Simulation summary

## HfZrO4 (Cmmm), Sr on Hf's site
DFT (r2SCAN) results
nearest-neighbour Sr–O distance, charge state -1: 2.29 Å
off-center displacement of Sr (charge state -1): 0.10 Å

## WO3 (P2_1/c), Sr substitutional on W
hybrid DFT (HSE06) results
nearest-neighbour Sr–O distance, charge state +4: 2.39 Å
off-center displacement of Sr (charge state +4): 0.41 Å
nearest-neighbour Sr–O distance, charge state +2: 2.32 Å
off-center displacement of Sr (charge state +2): 0.38 Å
nearest-neighbour Sr–O distance, charge state 0: 2.31 Å
off-center displacement of Sr (charge state 0): 0.32 Å